First-principles data

r2SCAN predicts that a hexagonal YSeF(11-20) slab (P6_3/mmc) (7.9 Å film) has an EA of 3.17 eV.
r2SCAN predicts that a (001)-oriented slab of AuBiO2 (about 12 Å thick (on the ordered crystal's own axes), with Sb for the outermost Bi) has an EA of 3.67 eV.
PBEsol gives an orthorhombic MgCdSSe(100) slab (Pmn2_1) (4.2 Å film) an EA of 3.54 eV.
PBEsol+D3(BJ) gives an antifluorite Mg2Ge(111) slab (11.0 Å film) an EA of 2.87 eV.